First-principles data

Task: estimate the r2SCAN+rVV10 result for P3̄m1 praseodymium oxyselenide (011̄1) covered by P4/nmm lanthanum copper oxysulfide (001).
Answer: work of separation 1.33 J m⁻², d_min (film–substrate) 1.97 Å and interface dipole Δ 0.58 eV

Q: What does r2SCAN+rVV10 give for P3̄m1 Ag₂BaS₂(0001) covered by Pnma germanium selenide (100)?
A: The work of separation is 0.64 J m⁻², the d_min (film–substrate) is 2.70 Å and the interface dipole Δ is -0.29 eV.

Q: What does r2SCAN+rVV10 give for Sr(111) on LaOBr(001) (matlockite structure) (remark: this method failed a lab check: a work of adhesion's change between two substrates)?
A: The work of separation is 0.33 J m⁻², the W_adh (upper limit 2 × metal surface energy) is 0.33 J m⁻² and the contact angle is 103 deg.

Q: What does r2SCAN+rVV10 give for a nickel(001) coating on Pb-terminated tetragonal perovskite-structured lead titanate (100) (remark: this method failed a lab check: a work of adhesion's change between two substrates)?
A: The work of separation is 1.26 J m⁻², the W_adh (upper limit 2 × metal surface energy) is 1.26 J m⁻² and the contact angle is 125 deg.